Calculations on Th diffusion along the coincidence interface of Ir(111) with Ta-terminated WC-type TaN(0001) (matched at 16:13 surface cells, rotated by 13.9°, TaN strained by 2.7% and 2.7%) with r2SCAN (remark: this method missed its lab check; an idealized interface) yield an activation energy for diffusion along [-101] (including any defect formation energy) of 2.66 eV, an activation energy for diffusion along [1-21] (including any defect formation energy) of 2.66 eV, a change in diffusion activation energy from bulk to boundary (direction of lowest activation energy) of -0.33 eV and a minimum Qgb plus segregation energy, relative to lattice diffusion of -1.00 eV.
With PBEsol, we obtain for grain boundary diffusion of Sb along the Σ5 (210)[001] symmetric tilt grain boundary in fcc Ir (remark: the same calculation in r2SCAN missed its lab check) an activation energy for diffusion along [001] (including any defect formation energy) of 2.59 eV, an activation energy for diffusion along [1-20] (including any defect formation energy) of 3.08 eV, a change in diffusion activation energy from bulk to boundary (direction of lowest activation energy) of -1.50 eV and a minimum Qgb plus segregation energy, relative to lattice diffusion of -2.77 eV.
Calculations on H diffusing through the bulk of bcc Nb with r2SCAN (remark: this method missed its lab check) yield an Arrhenius activation energy for diffusion, including any point-defect formation term of 0.15 eV.
Calculations on Mo diffusion along the Σ5 (001) twist grain boundary in fcc Rh with PBEsol (remark: the same calculation in r2SCAN missed its lab check) yield an activation energy for diffusion along [310] (including any defect formation energy) of 2.32 eV, an activation energy for diffusion along [-130] (including any defect formation energy) of 2.38 eV, a change in diffusion activation energy from bulk to boundary (direction of lowest activation energy) of -1.91 eV and a minimum Qgb plus segregation energy, relative to lattice diffusion of -2.08 eV.
With RPBE, we obtain for W diffusion along the Σ17 (530)[001] symmetric tilt grain boundary in bcc Mo (remark: the same calculation in r2SCAN missed its lab check) an activation energy for diffusion along [001] (including any defect formation energy) of 2.50 eV and an activation energy for diffusion along [3-50] (including any defect formation energy) of 2.81 eV.
Calculations on C diffusion along the coincidence interface of Cu(111) with W(110) (10:8 lattice match, 5.3° rotation, strains of -0.3% and -2.3% in W) with RPBE (remark: the same calculation in r2SCAN missed its lab check; an idealized interface) yield an activation energy for diffusion along [-101] (including any defect formation energy) of 1.12 eV, an activation energy for diffusion along [1-21] (including any defect formation energy) of 1.10 eV, a change in diffusion activation energy from bulk to boundary (direction of lowest activation energy) of 0.04 eV and a minimum Qgb plus segregation energy, relative to lattice diffusion of -1.95 eV.
Calculations on Re diffusion along the [1-210] symmetric tilt boundary with a (10-11) boundary plane in hcp Ru with RPBE (remark: the same calculation in r2SCAN missed its lab check) yield an activation energy for diffusion along [1-210] (including any defect formation energy) of 3.69 eV, an activation energy for diffusion along [10-1-2] (including any defect formation energy) of 4.26 eV, a change in diffusion activation energy from bulk to boundary (direction of lowest activation energy) of -1.26 eV and a minimum Qgb plus segregation energy, relative to lattice diffusion of -1.32 eV.
Calculations on diffusive transport of zinc along the Rh(111)/TiN(111) coincidence interface (TiN terminated by Ti) (16:13 lattice match, 13.9° rotation, strains of -0.4% and -0.4% in TiN) with RPBE (remark: the same calculation in r2SCAN missed its lab check; an idealized interface; metastable, as the host can rebuild around the defect) yield an activation energy for diffusion along [-101] (including any defect formation energy) of 2.96 eV, an activation energy for diffusion along [1-21] (including any defect formation energy) of 2.96 eV, a change in diffusion activation energy from bulk to boundary (direction of lowest activation energy) of -0.28 eV and a minimum Qgb plus segregation energy, relative to lattice diffusion of -0.43 eV.
With r2SCAN, we obtain for diffusive transport of bismuth along the Cu(111)/TiN(111) coincidence interface (TiN terminated by N) (4:3 lattice match, 30° rotation, strains of -2.4% and -2.4% in TiN) (remark: this method missed its lab check; an idealized interface) an activation energy for diffusion along [-101] (including any defect formation energy) of 1.27 eV, an activation energy for diffusion along [1-21] (including any defect formation energy) of 1.27 eV, a change in diffusion activation energy from bulk to boundary (direction of lowest activation energy) of -0.19 eV and a minimum Qgb plus segregation energy, relative to lattice diffusion of -0.41 eV.
With PBEsol, we obtain for Cl diffusion along the Σ27 (115)[1-10] symmetric tilt grain boundary in fcc Cu (remark: the same calculation in r2SCAN missed its lab check) an activation energy for diffusion along [1-10] (including any defect formation energy) of 1.00 eV, an activation energy for diffusion along [55-2] (including any defect formation energy) of 1.39 eV, a change in diffusion activation energy from bulk to boundary (direction of lowest activation energy) of -0.60 eV and a minimum Qgb plus segregation energy, relative to lattice diffusion of -1.03 eV.
Calculations on O diffusion along the Σ7 (321)[-111] symmetric tilt grain boundary in fcc Au with RPBE (remark: the same calculation in r2SCAN missed its lab check) yield an activation energy for diffusion along [-111] (including any defect formation energy) of 0.32 eV, an activation energy for diffusion along [1-45] (including any defect formation energy) of 0.38 eV, a change in diffusion activation energy from bulk to boundary (direction of lowest activation energy) of -0.24 eV and a minimum Qgb plus segregation energy, relative to lattice diffusion of -0.56 eV.
Calculations on Sn diffusion along the coincidence interface of Cu(111) with Si-terminated 3C-SiC(111) (matched at 13:9 surface cells, rotated by 13.9°, SiC strained by -1.4% and -1.4%) with RPBE (remark: the same calculation in r2SCAN missed its lab check; an idealized interface) yield an activation energy for diffusion along [-101] (including any defect formation energy) of 1.52 eV, an activation energy for diffusion along [1-21] (including any defect formation energy) of 1.52 eV, a change in diffusion activation energy from bulk to boundary (direction of lowest activation energy) of 0.06 eV and a minimum Qgb plus segregation energy, relative to lattice diffusion of -0.26 eV.
Calculations on Ge self-diffusion along the Σ9 (221)[1-10] symmetric tilt grain boundary in diamond-cubic Ge (q = 0 e) with r2SCAN (remark: not checked against measurements) yield an activation energy for diffusion along [1-10] (including any defect formation energy) of 3.22 eV and an activation energy for diffusion along [11-4] (including any defect formation energy) of 3.42 eV.
With RPBE, we obtain for diffusive transport of fluorine along the Ir(111)/TiN(111) coincidence interface (TiN terminated by N) (16:13 lattice match, 13.9° rotation, strains of 0.8% and 0.8% in TiN) (remark: the same calculation in r2SCAN missed its lab check; an idealized interface) an activation energy for diffusion along [-101] (including any defect formation energy) of 2.00 eV, an activation energy for diffusion along [1-21] (including any defect formation energy) of 2.00 eV, a change in diffusion activation energy from bulk to boundary (direction of lowest activation energy) of -0.81 eV and a minimum Qgb plus segregation energy, relative to lattice diffusion of -4.23 eV.
Calculations on interfacial diffusion of Hf at the Ru(0001)/TiN(111) coincidence interface with Ti-terminated TiN (16:13 lattice match, 13.9° rotation, strains of 0.3% and 0.3% in TiN) with r2SCAN (remark: this method missed its lab check; an idealized interface) yield an activation energy for diffusion along [2-1-10] (including any defect formation energy) of 4.01 eV, an activation energy for diffusion along [01-10] (including any defect formation energy) of 4.01 eV, a change in diffusion activation energy from bulk to boundary (direction of lowest activation energy) of -0.85 eV and a minimum Qgb plus segregation energy, relative to lattice diffusion of -1.15 eV.
With RPBE, we obtain for Ti diffusion along the coincidence interface of Mo(110) with Ti-terminated TiN(111) (14:13 lattice match, 0.8° rotation, strains of 0.2% and -2.7% in TiN) (remark: the same calculation in r2SCAN missed its lab check; an idealized interface) an activation energy for diffusion along [-111] (including any defect formation energy) of 3.93 eV, an activation energy for diffusion along [1-12] (including any defect formation energy) of 3.93 eV, a change in diffusion activation energy from bulk to boundary (direction of lowest activation energy) of -0.16 eV and a minimum Qgb plus segregation energy, relative to lattice diffusion of -0.01 eV.
Calculations on N diffusion along the coincidence interface of Mo(110) with Ta-terminated WC-type TaN(0001) (matched at 15:14 surface cells, rotated by 0.4°, TaN strained by 1.4% and -0.7%) with PBEsol (remark: the same calculation in r2SCAN missed its lab check; an idealized interface) yield an activation energy for diffusion along [-111] (including any defect formation energy) of 2.47 eV, an activation energy for diffusion along [1-12] (including any defect formation energy) of 2.47 eV, a change in diffusion activation energy from bulk to boundary (direction of lowest activation energy) of 1.67 eV and a minimum Qgb plus segregation energy, relative to lattice diffusion of -0.61 eV.
Calculations on Ta self-diffusion along the Σ11 (332)[1-10] symmetric tilt grain boundary in bcc Ta with r2SCAN (remark: this method missed its lab check) yield an activation energy for diffusion along [1-10] (including any defect formation energy) of 2.88 eV, an activation energy for diffusion along [11-3] (including any defect formation energy) of 2.28 eV and a change in diffusion activation energy from bulk to boundary (direction of lowest activation energy) of -1.62 eV.
With RPBE, we obtain for in-plane diffusion of Mo in the Σ3 (111)/[1-10] symmetric tilt GB of BCC W (remark: the same calculation in r2SCAN missed its lab check) an activation energy for diffusion along [1-10] (including any defect formation energy) of 2.00 eV, an activation energy for diffusion along [11-2] (including any defect formation energy) of 2.00 eV, a change in diffusion activation energy from bulk to boundary (direction of lowest activation energy) of -2.82 eV and a minimum Qgb plus segregation energy, relative to lattice diffusion of -2.94 eV.
With RPBE, we obtain for H diffusion along the coherent interface of Ir(111) with Ru(0001) (1:1 lattice match, 0° rotation, strains of 0.5% and 0.5% in Ru) (remark: the same calculation in r2SCAN missed its lab check; an idealized interface; the defect probably lies lower away from the interface) an activation energy for diffusion along [-101] (including any defect formation energy) of 0.37 eV, an activation energy for diffusion along [1-21] (including any defect formation energy) of 0.37 eV, a change in diffusion activation energy from bulk to boundary (direction of lowest activation energy) of 0.06 eV and a minimum Qgb plus segregation energy, relative to lattice diffusion of -0.27 eV.
With r2SCAN, we obtain for Mn diffusion along the coincidence interface of Cu(111) with O-terminated α-Al2O3(0001) (matched at 13:4 surface cells, rotated by 13.9°, Al2O3 strained by -4.2% and -4.2%) (remark: this method missed its lab check; an idealized interface; metastable, as the host can rebuild around the defect) an activation energy for diffusion along [-101] (including any defect formation energy) of 1.36 eV, an activation energy for diffusion along [1-21] (including any defect formation energy) of 1.36 eV, a change in diffusion activation energy from bulk to boundary (direction of lowest activation energy) of -0.52 eV and a minimum Qgb plus segregation energy, relative to lattice diffusion of -2.89 eV.
Calculations on W self-diffusion along the coherent interface of W(001) with TiN(001) (1:1 lattice match, 0° rotation, strains of 5.9% and 5.9% in TiN) with RPBE (remark: the same calculation in r2SCAN missed its lab check; an idealized interface) yield an activation energy for diffusion along [010] (including any defect formation energy) of 5.12 eV, an activation energy for diffusion along [-100] (including any defect formation energy) of 5.12 eV and a change in diffusion activation energy from bulk to boundary (direction of lowest activation energy) of 0.24 eV.